First-principles data

Compound	Space group	Case	Theory	Remark	Surface energy σ [J m-2]
thorium nitride fluoride (ThNF)	R-3m	(0001) face	r²SCAN+rVV10	-	0.4
Hf2N3H2(010) slab	C2/m	-	r²SCAN+D4	-	1.0
Hf2Pt2SnGe(01-15) slab	R3m	-	r²SCAN+rVV10	may be polar	2.2
NiGe2O6(100) slab	P42/mnm	without spin polarization	r2SCAN meta-GGA	-	1.3
Th4Ge3(211) slab	I-43d	-	r2SCAN meta-GGA	-	1.3
Bi2BeTa2O9(100) slab	Cc	-	r2SCAN meta-GGA	-	0.7
La4ZnO4TeSe2(001) slab	I-4m2	-	r2SCAN meta-GGA	-	0.7
Hf2ON2(-311) slab	P1	-	r2SCAN meta-GGA	-	1.5
Pd3S(111) slab	Cmcm	-	r2SCAN meta-GGA	-	1.1
Cu7Al2O10(001) slab	P-1	-	r²SCAN+U+rVV10	-	0.7
Ba3Ca4H12BrCl(001) slab	I4mm	-	r2SCAN meta-GGA	-	0.1
calcium monotelluride (CaTe)	P63/mmc	(11-20) face	r²SCAN+rVV10	-	0.4
Na7O2(PO4)	Cm	(010) face	GGA-PBEsol	-	0.6
Co4GaGeAs2(10-1) slab	Pm	-	r²SCAN+rVV10	-	1.9
LiSr15(O2)16	Cm	(010) surface	r2SCAN meta-GGA	-	1.2
ScTiW2(100) slab	Fm-3m	-	r2SCAN meta-GGA	perhaps lowered by a distortion	1.5